* alpha-quartz GeO2 (space group P3_121), N_{O}-Y_{Ge}, charge +1, spin 1/2, about C1 symmetry, nucleus: O with 2 Ge at 1.75 Å, 2.81 Å from the atom with the most spin: DD-PBE0 on HSE06 geometries (remark: a lower, rearranged state exists) isotropic ¹⁷O hyperfine coupling a -2.51 MHz, axial ¹⁷O hyperfine coupling b (A∥ = a + 2b) -2.45 MHz, quadrupole coupling eQVzz/h of ¹⁷O -9.15 MHz, net spin on the atom (in its Voronoi cell) 0.012 electrons
* CO* → C* + O* on Rh(100): harmonic transition-state theory on optB88-vdW//rev-vdW-DF2 (remark: the same calculation in rev-vdW-DF2 missed its lab check on barriers) log10 of the forward rate constant in s⁻¹ (200 °C) -10.0, log10 of the forward rate constant in s⁻¹ (300 °C) -6.1, log10 of the forward rate constant in s⁻¹ (400 °C) -3.4, log10 of the backward rate constant in s⁻¹ (300 °C, per site at unit coverages) -2.8, log10 of the reaction probability per collision from the gas (300 °C) -4.3
* alpha-quartz SiO2 (space group P3_221), F_{O}-S_{O}, net spin 1 μB at charge 0 and 0 μB at charge -1, in a metastable form at charge -1: DD-r2SCAN (remark: one charge is never the lowest (negative U)) transition level above valence band (0/-1) 7.68 eV, transition level below conduction band (0/-1) 2.90 eV
* HfS2 (space group P-3m1), cleavage on the (10-10) plane, 1T polytype, cut between atomic planes 1.05 Å apart, with S outermost on both sides: r2SCAN+rVV10 rigid separation energy (at a rigid opening of 0.15 Å) 0.075 J/m², rigid separation energy (at a rigid opening of 0.3 Å) 0.254 J/m², rigid separation energy (at a rigid opening of 0.45 Å) 0.483 J/m², rigid separation energy (at a rigid opening of 0.53 Å) 0.612 J/m², rigid separation energy (at a rigid opening of 0.6 Å) 0.725 J/m², rigid separation energy (at a rigid opening of 0.8 Å) 1.033 J/m²
* H/AlN(0001), reaction H2O(g) + H* → OH* + H2(g) (exchange with a surface group; the molecule's H atom bonds to the surface group's H atom, and the rest of the molecule stays on the surface) at a surface Al atom, H on three top atoms in four, 1.00 nm² cell: RPBE//r2SCAN+rVV10 (remark: not checked against measurements) adsorption energy before reaction (negative if bound) -1.48 eV, reaction energy (from the separated reactants to the separated products) -1.35 eV, reaction energy (from the separated reactants to the adsorbed products, before desorption) -1.14 eV, desorption energy of the gaseous product -0.20 eV
* an O vacancy with added S near the interface of amorphous ZrO2 on amorphous Al2O3, 0.1 Å into the amorphous Al2O3 from interface 1: TASK (remark: one site in one model; the passivant doesn't stay bonded at the defect; includes a wider rearrangement of the stack; an unsure charge correction; the same calculation in HSE06 missed its lab check) transition level above valence band of amorphous ZrO2 (+6/+2) 1.11 eV
* amorphous In-Ga-Zn oxide (In:Ga:Zn = 2:1:3), In atom (with a share of the trapped electrons; neighbours O at 2.18, 2.20, 2.27 and 2.34 Å; nearest metal Zn at 2.80 Å; 4.44 Å from the defect) at interstitial H (charge -1; as a hydroxyl; nearest metals Zn at 2.3 Å, Zn at 2.3 Å, Zn at 2.5 Å, Zn at 2.6 Å and Zn at 2.8 Å): r2SCAN ΔSCF (remark: not checked against measurements; a learned potential made the glass; metals trap two of the electrons, and in HSE06 such forms are almost never as stable as charge +1; includes a lasting rearrangement of the glass; without the cell's charged background, about 0.2 eV higher per unit of positive charge) core-level In 3d binding-energy shift (relative to its element's mean in the defect-free film) -0.13 eV
* bare Ir(111), O atom (in Cl2MoO; bonded to Mo, and to Ir of the surface) of the adsorbed product of the step MoO2Cl2 → MoOCl2* + O*, coverage 0.98 per nm²: r2SCAN on r2SCAN+rVV10 geometries (remark: the product may have lower forms) Bader charge of O (ground state) -0.81 e, Bader charge of O (with the core hole, counting its charge) -0.61 e, adsorbate's gain of Bader electrons with the core hole (which overstates the charge transfer) 0.90
* the gas-phase ligand exchange HfI4 + TiCl4 → HfClI3 + TiCl3I: transition-state theory with Eckart tunneling on PBE0-D3(BJ)//ωB97X-D3(BJ) (remark: not checked against measurements; a lower saddle may exist; overstated, as the saddle lies below the reactants) log10 of the rate constant in cm³ molecule⁻¹ s⁻¹ (100 °C, high-pressure limit) -13.7, log10 of the rate constant in cm³ molecule⁻¹ s⁻¹ (200 °C, high-pressure limit) -14.0, log10 of the rate constant in cm³ molecule⁻¹ s⁻¹ (300 °C, high-pressure limit) -14.2, log10 of the rate constant in cm³ molecule⁻¹ s⁻¹ (400 °C, high-pressure limit) -14.3
* reaction of the OH⁻ anion with MoO2(OH)–OMoO2OH (model compound for MoO3) that cleaves the Mo–O linkage in water, no further explicit waters, etchant at 1 mol/L, hydrolysis: r2SCAN-D4/SMD//B3LYP-D4 (remark: this method missed its lab check; the metal has fewer neighbors than in many solids, so may react far more easily than its film; the metal may hold too few waters; with so few waters the barrier may be far off; ωB97M-V's barriers on metals are below measured ones; forms with a further bridge, which can be much lower, were left out) Gibbs energy barrier at 25 °C (largest rise from the reactants or any minimum reached first) 21.8 kJ/mol, log10 of the Eyring rate per bond in s⁻¹ (25 °C, 1 mol/L of etchant) 9.0
* Si, Ga_{Si}-Co_{i}, charge 0, spin 1, about C3v symmetry, nucleus: Si with 4 Si at 2.36 to 2.39 Å and 1 Co at 2.75 Å, 2.75 Å from the atom with the most spin, mean of 3 alike: HSE net spin on the atom (in its Voronoi cell) -0.008 electrons, net s spin on the atom (in its PAW sphere) 0.002 electrons, net p spin on the atom (in its PAW sphere) -0.006 electrons, net d spin on the atom (in its PAW sphere) 0.002 electrons
* hydroxylated α-Al2O3(0001) surface with 15.3 bridging OH groups per nm², band of the symmetric Hf-O stretch of O bonded to two Al and Hf (mixed with the skeletal bend at Al bonded to six O; bend of OH bonded to two Al and Hf; one mode per cell) at the reacting site before the step O-H* + (O)2HfCl2* → (O)3HfCl* + HCl (earlier: HfCl4 binds at O-H and loses Cl as HCl, then the grafted group loses Cl as HCl to another O-H), 1.4 nm² cell: r2SCAN+rVV10 (remark: such values missed their lab check in r2SCAN+rVV10) harmonic wavenumber 877 cm-1
* N substituting for O near the a-Al2O3/a-InGaZnO4 interface, 0.4 Å into the amorphous Al2O3 from interface 2, at a site bonded to 2 Al + 2 In: TASK (remark: one site in one model; includes a wider rearrangement of the stack; not converged with the cell's size; the same calculation in HSE06 missed its lab check) effective correlation energy U (charge +2) -0.44 eV
* SnF4 (001), reaction SnH* + F* + SiH4(g) → SnH2* + SiH3F(g) at a top Sn atom (originally bonded to 6 F), 1.65 nm² cell: rev-vdW-DF2//r2SCAN+rVV10 (remark: not checked against measurements; a state may be metastable) reaction energy of the ligand's uptake -0.74 eV
* free-standing (001) slab of polar orthorhombic (Pca21) ZrO2 with 8 cation layers, polar axis c, with 1 × (OH⁻ added on the positive face and H⁺ added on the negative face) per 27 Å² cell: one-shot HSE06 on r2SCAN+rVV10 orbitals and geometries (remark: not checked against measurements; rough, as the bare film leaves this phase) energy change from the bare film (per pair of charges put on the faces, taking up H2O, negative if favorable) -0.112 eV
* a shorted capacitor of polar (Pca21) Hf0.5Zr0.5O2 (001) on Ti-ended TiN(111) and under Nb-ended NbN(111), 8 cation planes thick, ordered alloy, rock-salt TiN and rock-salt NbN strained to fit the film, abrupt single-domain model, polarization counted from cubic fluorite, polarized toward the top interface: LDA on r2SCAN+rVV10 geometries (remark: not checked against measurements; an electrode reconstructed; a band edge may be pinned at the Fermi level) out-of-plane electric field in the film (negative if it opposes the polarization) -2.2 MV/cm